First-principles data

Q: What does PBEsol give for a (001) film of NbNi3 (about 14 Å thick, with Sn for the outermost Nb)?
A: The WF is 4.65 eV.

Task: estimate the r2SCAN result for the (110) surface of NbPdSi (Pnma) (4.9 Å film).
Answer: WF 4.53 eV